Within SCAN+rVV10, a Ga2InP2Sb(010) slab [Cm, no. 8] (6.2 Å thick film) (remark: doubtful: it includes the strain energy of another functional's geometry) is found to have a γ_surf of 0.80 J m⁻².
Within r2SCAN, a Fe2GdB2(100) slab [I4/mmm, no. 139] (7.2 Å thick film) is found to have a net magnetic moment μ of 2.07 μB/atom.
a HgRbBr3(001) slab [C2/m, no. 12] (10.2 Å thick film) was studied in HSE06, where its CBM depth below vacuum equals 3.45 eV.
a Ga3PtMg(100) slab [I4mm, no. 107] (7.6 Å thick film) was studied in r2SCAN+rVV10 (remark: doubtful), where its density of electronic states g(E) within roughly 0.2 eV on either side of the Fermi level equals 0.324 states/eV per atom.
Within LDA, a gallium-for-molybdenum substitution in scheelite-type calcium molybdenum oxide (1/4 substitution) (remark: doubtful: it includes the strain energy of another functional's geometry) is found to have a substitutional energy of 9.08 eV.
A zinc-for-palladium substitution in Pd2Nb [Immm, no. 71] (1/18 substitution) was studied in r2SCAN+rVV10, where its density of electronic states g(E) within roughly 0.4 eV on either side of the Fermi level equals 0.575 states/eV per atom.
Within r2SCAN+rVV10, PdMnTe2 [R3m, no. 160] is found to have a computed energy band gap of 0.00 eV.
Within r2SCAN+D3(BJ)-ATM, Cu substituting for Mg in MgZnS2 [P-4m2] (1 in 8) is found to have a substitutional energy of 3.45 eV.
A neutral Al-on-In antisite (site 7 of 7) in In7AlP6As2 [R3m] (48-atom cell) was studied in r2SCAN, where its mean outward NN displacement Δr around the defect equals -0.146 angstrom and its greatest distance moved by any host atom equals 0.161 angstrom.
Within r2SCAN+rVV10, a tungsten-for-platinum substitution (site 3 of 3) in AlPt3 [P4/mbm, no. 127] (1/24 substitution) (remark: doubtful: the cells may differ in a second way, such as a distortion that only some of them made, so their differences needn't come from the stated change) is found to have a density of electronic states g(E) within roughly 0.4 eV on either side of the Fermi level of 0.483 states/eV per atom.
Within PBEsol, SnRhRuY [F-43m, no. 216] is found to have a density of electronic states g(E) within roughly 0.2 eV on either side of the Fermi level of 0.139 states/eV per atom, a G_Hill of 79.26 GPa, a Young's modulus E in the Hill approximation of 204.5 GPa, an elastic modulus C11 of 271.0 GPa, an elastic modulus C12 of 108.2 GPa and an elastic modulus C44 of 77.86 GPa.
Within r2SCAN, SnSiGeSe6 [C2, no. 5] is found to have a mixing energy relative to SnGe2Se6 and SnSi2Se6 in the C2/c structure of -1.192 meV/atom.
In3Pd2Sc3 [P-62m, no. 189] was studied in r2SCAN, where its a-axis lattice constant equals 7.432 angstrom, its c lattice constant equals 3.395 angstrom, its mass density equals 7.078 g/cm³, its average nearest-neighbor distance equals 2.841 angstrom and its separation of the closest pair of atoms equals 2.804 angstrom.
Within TM, a neutral Sr vacancy in SrY3In4 [P4/mmm] (32-atom cell) is found to have a density of electronic states g(E) within roughly 0.4 eV on either side of the Fermi level of 0.622 states/eV per atom.
A chlorine-for-phosphorus substitution in chalcopyrite cadmium tin diphosphide (1/16 substitution) was studied in HSE06, where its a-axis lattice constant equals 5.941 angstrom, its c lattice constant equals 11.75 angstrom, its ⟨d⟩ from the doped site to its 4 NNs equals 2.882 angstrom and its volume change per atom equals 1.610 %.
Within PBEsol, an Au4NiY5(110) slab [P4/mmm, no. 123] (7.5 Å thick film) is found to have a density of electronic states g(E) within roughly 0.2 eV on either side of the Fermi level of 0.870 states/eV per atom.